DFT results

Q: What does r2SCAN meta-GGA give for a Ga atom (neighbours O at 1.86, 1.87, 1.88 and 1.89 Å; nearest metal Ga at 3.00 Å; 2.06 Å from the defect) at an O vacancy (charge +1; the missing O was bonded to 3 Ga; nearest metals Ga at 1.7 Å, Ga at 1.9 Å, Ga at 2.1 Å, Ga at 2.8 Å and Zn at 3.1 Å) in amorphous GaZnO_x (Ga/Zn = 5/1) (remark: not checked against measurements; a learned potential made the glass; this method's Ga and In couplings were 30 to 70% too small in two measured radicals; the isotropic part lacks core polarization; this form is never the stable one in HSE06)?
A: The Fermi contact term of the ⁶⁹Ga nucleus is 60.6 MHz, the smallest-magnitude principal component of the ⁶⁹Ga HFC tensor is 56.5 MHz, the ⁶⁹Ga hyperfine coupling A_yy (intermediate-magnitude principal value) is 57.0 MHz and the ⁶⁹Ga hyperfine principal value (largest in magnitude) is 68.3 MHz.